Compound & Space group & Case & Theory & Result \\
\hline
H-terminated diamond(001)-(2×1) & - & neutral Si atom on C's site, 1.01 nm² cell & r2SCAN+rVV10 & Bader partial charge on silicon in the outermost atomic layer 2.84 e; second-layer Si Bader charge 2.95 e; Bader charge of the Si atom (in the third atomic layer (between the dimer rows)) 3.04 e; Bader charge of the Si atom (in the third atomic layer (under a dimer row)) 3.05 e; Bader charge of the Si atom (in the fourth atomic layer (between the dimer rows)) 3.04 e; Bader charge of the Si atom (in the fourth atomic layer (under a dimer row)) 3.08 e \\
ordered In$_{0.25}$Al$_{0.75}$P & P$\bar{4}$3m & Si substituting for In (Si$_{In}$), an ordered alloy & r²SCAN & Bader charge on Si for defect charge state q = +1 2.05 e \\